DFT results

With r2SCAN on HSE06 geometries, we obtain for a substitutional osmium impurity at the titanium site (Os$_\text{Ti}$) in rutile titanium(IV) oxide (space group P4$_{2}$/mnm, No. 136) (charge +3, spin 1/2, about D2h symmetry, nucleus: O with 3 Ti at 1.91 to 1.97 Å, 5.45 Å from the atom with the most spin, mean of 4 alike) a ¹⁷O nuclear quadrupole coupling e²Qq/h of 1.32 MHz and an atomic spin population (Voronoi partitioning) of 0.001 electrons.
With r²SCAN, we obtain for bcc Mo symmetric tilt Σ9 (114)/[1$\bar{1}$0] GB with Rh solute (most stable site, solute coverage of 1 atom per 0.84 nm²) a closest Rh-Mo separation at the solute atom of 2.51 Å, a q$_{Bader}$ of the Rh solute of -1.17 e and a site volume of the Rh solute from Voronoi tessellation of 14.8 Å3.
Calculations on Cl abstraction from ZrCl$_{4}$* by adsorbed Al(CH$_{3}$CH(CH$_{2}$)CH$_{3}$)2, giving Al(CH$_{3}$CH(CH$_{2}$)CH$_{3}$)2Cl* and ZrCl$_{3}$*, on D023-structured ZrAl$_{3}$(110) with Al termination with optB88-vdW//rev-vdW-DF2 (remark: the same calculation in rev-vdW-DF2 missed its lab check; further bonds break past the saddle) yield an activation energy E$_{a}$ (reference: reactants adsorbed separately) of 0.99 eV.
Calculations on an O atom (bonded to 3 Ti of the surface) of reacted acetylacetone (enol) (split into C5H7O (on Ti), O (on Ti) and H (on Ti)) on pristine Ti(0001) (coverage = 0.84/nm2) with RPBE ΔSCF on r2SCAN+rVV10 geometries (remark: not checked against measurements; other products may be lower) yield a core-level O 1s binding-energy shift (relative to O bonded to C in gaseous Hacac, after adding the adsorbate-free surface's work function) of -2.61 eV.
With optB86b-vdW on r2SCAN geometries, we obtain for a substitutional tantalum impurity at the tungsten site (Ta$_\text{W}$) in tungsten monocarbide (space group P$\bar{6}$m2, No. 187) (remark: not checked against measurements) a defect formation energy of dissolved Ta, chemical potentials fixed by bulk Ta and bulk W of -0.16 eV.
Calculations on the lanthanum–hydrogen complex (La$_\text{Hf}$–H$_\text{i}$) in hafnium zirconate (space group Pc, No. 7) (polar orthorhombic phase, Hf and Zr in alternate (001) planes, charge +1, spin 1/2, about C1 symmetry, nucleus: Zr with 7 O at 2.01 to 2.35 Å, 2.11 Å from the atom with the most spin) with HSE (remark: a lower, rearranged state exists; the isotropic part is numerically unsure by about 3 MHz; the isotropic part lacks core polarization) yield a smallest-magnitude principal value of the ⁹¹Zr hyperfine tensor of 13.1 MHz, an intermediate-magnitude principal value of the ⁹¹Zr hyperfine tensor of 14.4 MHz and a largest-magnitude principal value of the ⁹¹Zr hyperfine tensor of 16.5 MHz.
Calculations on the aqueous-phase reaction between H$_{2}$O and SiF$_{3}$(CH$_{2}$OH) forming CH$_{3}$OH and SiF$_{3}$(OH) (1 M undissociated species in pure water, implicit solvent only) with r2SCAN-D4/SMD//B3LYP-D4 (remark: checked against only a few measurements) yield a ΔG of reaction (25 °C) of -115.3 kJ/mol.
With HSE06 on r2SCAN+rVV10 geometries, we obtain for a free-standing ZrO$_{2}$ slab (parent phase: polar orthorhombic Pca21, orientation: (011), cation layers: 8) (polar axis along c, 1 O replaced by NH on each surface per 38 Å² cell) (remark: not checked against measurements; it may have no barrier to the lower form; sensitive to the arrangement of H; only metastable) a vacuum level offset ΔE$_{vac}$ (positive polar face minus negative polar face) of -1.17 eV.